Zr$_{3}$C$_{2}$O (C2/m) / BEEF-vdW (remark: doubtful: it includes the strain energy of another functional's geometry) / energy of formation: -1.57 eV/atom
RbNa$_{2}$SbO$_{4}$ (I$\bar{4}$2m) / r2SCAN / volume: 17.0 Å³/atom
VIr3 (Pm-3m), (311) surface, 3.4 Å film / HSE12s (remark: doubtful: it includes the strain energy of another functional's geometry) / surface energy: 3.48 J/m2
SrVCoP2 (I-4m2), (100) surface, 3.8 Å film / WC / work function: 3.84 eV
Zr4AlC3 (P63/mmc), neutral C interstitial, 48-atom cell, from the pure elements / PET-OMat-S (machine-learned potential) / defect formation energy: 0.33 eV
WTiIr$_{2}$O$_{8}$ (Cmm2), neutral oxygen monovacancy (site 4 of 4), 24-atom cell / r2SCAN / mean outward shift of the defect site's first shell of neighbours: -0.105 Å / largest shift of a host atom: 0.353 Å
CsNaSb (I4/mmm), (100)-oriented surface, 8.2 Å film / r2SCAN / surface energy: 0.36 J/m2
Sc2HfZn6 (P6/mmm), neutral Hf-on-Sc antisite, 27-atom cell / PBEsol / density of states within about 0.4 eV of the Fermi level: 0.663 states/eV per atom
Ag5Sn (Cmmm), (010) surface, 12.1 Å film / PBEsol / work function: 4.36 eV
MnAg$_{3}$Se$_{4}$ (I$\bar{4}$2m), rhenium on the manganese site, 1 in 4 / r²SCAN+rVV10 (remark: doubtful: it includes the strain energy of another functional's geometry) / substitution energy: 0.65 eV
HfNiAl$_{5}$ (P4/mmm) / r²SCAN-L / density of states within about 0.4 eV of the Fermi level: 0.365 states/eV per atom
CdHg$_{3}$Se$_{2}$S$_{2}$ (Cmm2) / r2SCAN / density: 7.014 g/cm³ / mean distance to the nearest neighbour: 2.592 Å / lattice constant a: 8.545 Å / lattice constant b: 8.557 Å / lattice constant c: 6.063 Å / mean distance from Se to its 4 nearest neighbours: 2.664 Å